DFT results

| crystal | symmetry | system | method | remark | result |
|---|---|---|---|---|---|
| bcc silver | - | - | PBE+D3(BJ) | doubtful | DOS within ~0.4 eV of EF 0.264 states/eV per atom |
| strontium titanate | P4/mmm, tetragonal | N_O defect (site 2 of 2), doped at 1 in 18, biaxially strained by +1% in the (001) plane | DFT-PBEsol | - | M_tot per cell 1 Bohr magnetons; largest local magnetic moment (spin contribution) 0.423 Bohr magnetons |